DFT results

DFT-HSE06 run on wurtzite AlN, Mo replacing Al (MoAl), charge +2, spin 1/2, about Cs symmetry, nucleus: Mo with 4 N at 1.88 to 1.95 Å, part of the defect and with the most spin (remark: not checked against measurements) finished: ⁹⁵Mo quadrupolar coupling constant CQ = -6.15 MHz, η_EFG = 0.34
PBEsol on HSE06 geometries run on alpha-Al2O3 (R-3c, #167), Mo interstitial (Mo_i), charge +1, spin 1/2, about Ci symmetry, nucleus: Mo with 6 O at 2.12 to 2.14 Å and 2 Al at 2.26 Å, part of the defect and with the most spin (remark: not checked against measurements) finished: ⁹⁵Mo quadrupolar coupling constant CQ = -6.23 MHz
DFT-HSE06 run on α-GaN, Mo interstitial (Mo_i), charge +1, spin 1/2, about C3v symmetry, nucleus: Mo with 6 N at 2.25 to 2.36 Å and 6 Ga at 2.30 to 2.69 Å, part of the defect and with the most spin (remark: not checked against measurements) finished: ⁹⁵Mo quadrupolar coupling constant CQ = -4.17 MHz, η_EFG = 0.00